A N–Ca defect pair (N_O–Ca_Hf) in monoclinic HfO2 in P21/c, monoclinic (charge 0, spin 1/2, on the O site with 3 Hf at a mean 2.08 Å, about C1 symmetry, nucleus: O with 4 Hf at 2.15 to 2.27 Å, 3.6 Å from the atom with the most spin) was studied in HSE06, where its a_iso(¹⁷O) equals -2.68 MHz, its ¹⁷O dipolar hyperfine coupling T (A∥ = a_iso + 2T) equals -0.90 MHz, its quadrupolar coupling constant χ of oxygen-17 equals -0.84 MHz, its EFG asymmetry parameter η equals 0.35, its Voronoi spin population of the atom equals 0.004 electrons and its atomic p spin population ρp (PAW sphere) equals 0.003 electrons.